{"compound": "ZrTiS2Se2", "system": "2D sheet", "method": "r2SCAN", "remark": "doubtful: it includes the strain energy of another functional's geometry", "energy of mixing from TiSSe and ZrSSe as such sheets [meV/atom]": 24.74}
{"compound": "ZrTi3S4Se4", "system": "2D sheet", "method": "SevenNet-l3i5 (machine-learned potential)", "remark": "doubtful: the cell and its end members may not have kept one structure", "energy of mixing from TiSSe and ZrSSe as such sheets [meV/atom]": 17.41}